* unpassivated germanium (100) in the p(2×2) tilted-dimer structure, surface Ge atom (bonded to 3 Ge, and to N of the adsorbate; 0.5 Å below the adsorbate-free surface's top heavy atom) beside intact adsorbed SiMe3(NMe2), at a coverage of 0.78/nm²: HSE06 ΔSCF on r2SCAN+rVV10 geometries (remark: its lab check passed, but had no case like this; a 3p hole stands in for the 3d one) Ge 3d5/2 XPS binding energy referred to the vacuum level of the surface before adsorption and calibrated to a single measured peak 34.24 eV, Ge 3d5/2 binding energy shift relative to the substrate peak 0.42 eV
* adsorbate-free (100) surface of Si₀.₅Ge₀.₅ with p(2×2)-ordered tilted dimers, surface Ge atom (bonded to 2 Si and Ge, and to Si of the adsorbate; 0.5 Å below the adsorbate-free surface's top heavy atom) beside reacted SiH2I2 (split into H2ISi (on Ge and Si) and I (on Si)), at a coverage of 0.82/nm²: HSE06 ΔSCF on r2SCAN+rVV10 geometries (remark: its lab check passed, but had no case like this; one random arrangement of the alloy; a 3p hole stands in for the 3d one; other products may be lower) Ge 3d5/2 XPS binding energy referred to the vacuum level of the surface before adsorption and calibrated to a single measured peak 34.28 eV, Ge 3d5/2 binding energy shift relative to the substrate peak 0.35 eV